According to PET-OMat-S (machine-learned potential), the CdSe(001) surface (Fm3̄m) (17.0 Å thick) has a surface formation energy of 0.22 J m-2.
According to RPBE, the CuO(101) surface (P4₂/mmc) (5.1 Å thick) has a surface formation energy of 0.54 J m-2.
According to DFT (LDA), the tetragonal HfO₂(100) surface (7.1 Å thick) has a surface formation energy of 1.43 J m-2.
According to DFT (PBEsol), the rock salt PbSe(001) surface (9.3 Å thick) has a surface formation energy of 0.29 J m-2.
At the DFT (PBE) level, the NbCo₂Al(110) surface (P4/mmm) (5.9 Å thick) shows a surface formation energy of 2.23 J m-2.
At the DFT (PBEsol) level, the (010) surface of bismite (Bi₂O₃) (16.2 Å thick) shows a surface formation energy of 0.38 J m-2.
At the revPBE level, the rock salt PbS(001) surface (14.7 Å thick) (remark: doubtful: it includes the strain energy of another functional's geometry) shows a surface formation energy of 0.10 J m-2.
According to PET-MAD-S 1.6 (machine-learned potential), the Ga₃AlN₃P(010) surface (Cm) (5.0 Å thick) has a surface formation energy of 1.15 J m-2.
At the DFT (PBEsol) level, the perovskite LaScO₃(100) surface (11.5 Å thick) shows a surface formation energy of 1.15 J m-2.
At the DFT (PBE) level, the TiAl(101̄0) surface (P3̄m1) (7.7 Å thick) shows a surface formation energy of 1.50 J m-2.
At the DFT (PBE) level, the NbAsP(100) surface (C2/m) (8.0 Å thick) shows a surface formation energy of 1.42 J m-2.
According to MEAM (force field), the (001) surface of PtCu4 (Immm) (13.0 Å film) has a surface formation energy of 1.37 J m-2.
According to MACE-MPA-0 (machine-learned potential), the (110) surface of Heusler TiFe2Sn (Fm-3m) (8.4 Å film) has a surface formation energy of 1.85 J m-2.
According to vdW-DF-cx, the Mg₂Be₄P₃N(010) surface (Cm) (5.3 Å thick) (remark: doubtful: it includes the strain energy of another functional's geometry) has a surface formation energy of 1.20 J m-2.
At the DFT (PBE) level, the (001) surface of FeB-type MnB (Pnma) (4.1 Å film) (remark: doubtful) shows a surface formation energy of 2.96 J m-2.
According to r²SCAN+D3(BJ), the ordered In₀.₅Ga₀.₅As(112̄0) surface (P3m1) (8.4 Å thick) (remark: doubtful: it includes the strain energy of another functional's geometry) has a surface formation energy of 0.62 J m-2.
At the MEAM (force field) level, the FePd(101̄0) surface (R3̄m) (5.5 Å thick) shows a surface formation energy of 1.96 J m-2.
At the DFT (PBEsol) level, the rock salt ScN(001) surface (9.0 Å thick) shows a surface formation energy of 1.35 J m-2.
At the DFT (PBEsol) level, the B20 PtAl(001) surface (9.8 Å thick) (remark: doubtful: it includes the strain energy of another functional's geometry) shows a surface formation energy of 1.66 J m-2.
According to DFT (PBEsol), the NiAs-type PtSn(101̄0) surface (3.6 Å thick) has a surface formation energy of 1.09 J m-2.
At the DFT (PBEsol) level, the Na₃Li₃Cl₄I₂(110) surface (P2/m) (6.9 Å thick) shows a surface formation energy of 0.18 J m-2.
According to DFT (PBEsol), the (010) surface of InGaAlN3 (Cm) (4.9 Å film) has a surface formation energy of 1.88 J m-2.
At the DFT (PBEsol) level, the SrCd₂As₂(0001) surface (P3̄m1) (7.3 Å thick) shows a surface formation energy of 0.52 J m-2.
At the DFT (PBEsol) level, the (100) surface of BaCoNiAs2 (I-4m2) (7.9 Å film) shows a surface formation energy of 0.82 J m-2.
According to PBEsol+D3(BJ), the ZnS(112̄0) surface (R3m) (3.8 Å thick) (remark: doubtful: it includes the strain energy of another functional's geometry) has a surface formation energy of 0.73 J m-2.
According to DFT (PBEsol), the TiNiSi₂(100) surface (Pmn2₁) (5.7 Å thick) has a surface formation energy of 1.68 J m-2.
According to DFT (PBE), the (11-20) surface of Pb2STe (R-3m) (8.9 Å film) has a surface formation energy of 0.21 J m-2.
According to DFT (r2SCAN), the HfNbC₂(110) surface (P4/mmm) (9.1 Å thick) has a surface formation energy of 1.57 J m-2.
According to DFT (PBEsol), the LaO(110) surface (Fm3̄m) (5.4 Å thick) has a surface formation energy of 1.51 J m-2.
According to PBE+rVV10L, the tetragonal LiInO₂(100) surface (4.3 Å thick) (remark: doubtful: it includes the strain energy of another functional's geometry) has a surface formation energy of 0.80 J m-2.
At the DFT (PBE) level, the ordered CdS₀.₂Se₀.₄Te₀.₄(112̄0) surface (R3m) (8.9 Å thick) shows a surface formation energy of 0.20 J m-2.
At the DFT (LDA) level, the SrF₂(001) surface (Pnma) (11.1 Å thick) shows a surface formation energy of 0.87 J m-2. In the lab, SrF2 (fluorite, Fm-3m) shows a surface energy of 0.26 J/m² (controlled cleavage).